r2SCAN+rVV10 with HSE06 band edges predicts that single-layer WSSe (S side down) supported on Sn (101) (remark: this method failed a lab check: a barrier's change between two contacts, against spectra) has an n-type Schottky barrier height of 0.557 eV and a p-type Schottky barrier height of 1.373 eV.
r2SCAN+rVV10 with HSE06 band edges gives hexagonal Zr (0001) on cubic CuCl (110) (remark: this method failed a lab check: a barrier's change between two metals on one substrate) an n-type Schottky barrier height of 1.30 eV and a p-type Schottky barrier height of 1.06 eV.
r2SCAN+rVV10 with HSE06 band edges predicts that P4/mmm MnPt(110) on P63mc CdS(10-10) (remark: this method failed a lab check: a barrier's change between two metals on one substrate) has an n-type Schottky barrier height of 0.48 eV and a p-type Schottky barrier height of 1.71 eV.
r2SCAN+rVV10 predicts that β-Zr2N2S (0001) on rhombohedral CrCl3 (0001) has a work of separation per unit area of 0.34 J/m², a closest atomic contact across the interface of 3.47 Å and an interfacial dipole shift of 0.38 eV.
r2SCAN with HSE06 band edges predicts that CuGa on amorphous HfSiO4 (remark: a learned potential made the glass; doubtful) has a p-type Schottky barrier height of 4.542 eV.
r2SCAN+rVV10 gives tetragonal VNi3 (001) on tetragonal ZrAl3 (001) a work of separation per unit area of 4.63 J/m², a closest atomic contact across the interface of 2.34 Å and a ΔΦ (film relative to the substrate) of 0.31 eV.
r2SCAN with hybrid band edges gives amorphous Pr0.7Ba0.3O0.82N0.35 on GaN (remark: a learned potential made the glass; this method failed a lab check: barrier for electrons; 4f levels left out) a conduction-band offset (insulator minus the semiconductor) of 0.162 eV.
r2SCAN+rVV10 with HSE06 band edges predicts that cubic Na2Se (110) deposited on cubic Ag2O (110) has a valence-band offset (film minus the substrate) of -0.82 eV and a conduction-band offset (film minus the substrate) of 1.10 eV.